DFT results

Calculations on NiW₄ (space group I4/m) (-3% (001) biaxial strain) with PBEsol yield a calculated band-gap energy of 0.00 eV.
Calculations on a sheet of TiHf₃S₈ (using the Hf₃TiSe₈ cell parameters) with LDA yield a VBM depth below vacuum of 6.58 eV.
With r2SCAN, we obtain for FeMo₄Nb₅ (space group P4/mmm) a formation energy of -0.09 eV/atom.
With PET-OMat-S (machine-learned potential), we obtain for Y2Pt2In (space group Immm) a Hill shear modulus of 32.59 GPa, an E_Hill of 88.40 GPa, an isotropic Poisson ratio (VRH) of 0.356, a longitudinal sound velocity v_l (polycrystalline) of 3.790 km s⁻¹, a speed of sound (shear waves, polycrystal) of 1.792 km s⁻¹ and a Debye temperature (elastic) of 213.1 K.
With optPBE-vdW, we obtain for In₅Co₄Fe (space group P4/mmm) a DOS within ~0.2 eV of E_F of 0.782 states/eV per atom, a spin polarization ratio near the Fermi energy of -3.84 % and a largest atomic spin magnetic moment of 2.132 μ_B.
Calculations on B2 calcia with HSE06 yield a calculated lowest direct bandgap of 4.824 eV and a direction-averaged hole mass m_h (harmonic mean) of 0.724 mₑ. Measurements on CaO (NaCl structure, Fm-3m) find a smallest direct gap of 6.88 eV (2 K, at X).
Calculations on Cd₃BeTe₄ (space group I4̄2m) (sheared by +3.38% between the [100] and [001] axes) with PET-MAD-S 1.6 (machine-learned potential) yield a ΔE vs. the undeformed cell of 2.536 meV per atom and a stress in shear of 0.787 GPa.
With TM, we obtain for Au₂Sr₂AsSb (space group P6̄m2) (remark: doubtful: it includes the strain energy of another functional's geometry) a formation energy of -0.86 eV/atom.
Calculations on Sn₂Pt₃NiLa₄ (space group Cm) (+1% (010) biaxial strain) with r2SCAN yield a R at 589 nm of 49.76 %, a refractive index at 589 nm of 3.008, an optical extinction coefficient at a wavelength of 589 nm of 2.808, a refractive index at 193 nm of 1.205 and an optical extinction coefficient at a wavelength of 193 nm of 2.112.
With HISS, we obtain for C₁₂H₇NO₃ (space group P1̄) (at 2 gigapascals) a calculated lowest direct bandgap of 3.121 eV.
With r2SCAN, we obtain for MgGa2O4 (space group Pnma) an electron effective mass of 0.28 mₑ.
With r2SCAN, we obtain for Cd2SnHg3Te6 (space group Cm) a formation energy of -0.22 eV/atom.
With PBEsol, we obtain for Cd₃PbSeTe₃ (space group R3m) a calculated lowest direct bandgap of 0.997 eV.
With MACE-MPA-0 (machine-learned potential), we obtain for LaSnSbO6 (space group P-31m) a bulk modulus of 104 GPa.
With r2SCAN, we obtain for HgCd₂S₂Te (space group Cm) an electron effective mass of 0.07 mₑ.
Calculations on SnGe11 (space group C222) (-0.5% biaxial strain in the (010) plane) with r2SCAN yield a cell parameter a of 5.725 Å, a unit cell dimension b of 17.31 Å, a c of 5.724 Å, a calculated density of 5.374 g/cm3, an average nearest-neighbor distance ⟨d_NN⟩ of 2.471 Å and a distance from germanium to the closest atom in its first coordination shell of 2.455 Å.